DFT results

With PBEsol ΔSCF on r2SCAN+rVV10 geometries, we obtain for a surface Pd atom (bonded to 9 Pd, and to N and Ti of the adsorbate; 0.2 Å above the adsorbate-free surface's top heavy atom; one of 2 alike) beside the adsorbed product of the step Ti(NMe2)4 → Ti(NMe2)3* + NMe2* on pristine palladium (111) substrate (coverage 0.95 per nm²) (remark: its lab check passed, but had no case like this; the product may have lower forms) a binding energy of the Pd 3d5/2 photoemission line (zero at the Fermi level, calibrated using one measured line) of 335.42 eV and a Pd 3d5/2 binding energy shift relative to the substrate peak of 0.33 eV.